Calculated properties

polar Pca2₁ phase of HfO2 with 6.25 cat.% Al and 6.25 cat.% Nb, polar-phase (001) in-plane lattice, ε∥ = 0%, this phase in its lowest-energy epitaxial orientation, single quasirandom Hf28Al2Nb2O64 supercell by HSE06 on r2SCAN+rVV10 geometries (remark: not checked against measurements) → energy relative to the polar Pca21 film -0.1 meV per formula unit
clean Ta(110) surface, O atom (in CO; bonded to C, and to 3 Ta of the surface) of reacted CO2 (split into CO (on Ta) and O (on Ta)), adsorbate coverage of 0.81 per nm² by PBEsol ΔSCF on r2SCAN+rVV10 geometries (remark: not checked against measurements; other products may be lower) → core-level O 1s binding-energy shift (relative to O bonded to C in gaseous CO2, after adding the adsorbate-free surface's work function) -4.01 eV